Calculated properties

crystal  system  functional  remark  result
silicon-rich amorphous SiN:H containing 13 at.% hydrogen (modeled as Si₅₂N₅₆H₁₆)  reaction Si-Si + HF → Si-F + H-Si of one molecule with one Si-Si bond, at one 2.44 Å bond picked for a low product, with the attacked Si bonded to 3 N and 1 Si, and the leaving Si to 3 N and 1 Si at angles of 90°, 114° and 119° to the bond  r2SCAN on r2SCAN+rVV10 geometries  not checked against measurements; the glass is a bond-switching model  energy of the pre-reaction complex relative to the gas-phase molecule and the bare glass 0.98 eV
wurtzite-type Ga₀.₇₅Sc₀.₂₅N with yttrium substituted on 4.17% of the cation sites  σ = 0, single SQS configuration, Ga₃₄Sc₁₂Y₂N₄₈  HSE06  this method missed its lab check  calculated energy band gap (counting any defect levels) 3.58 eV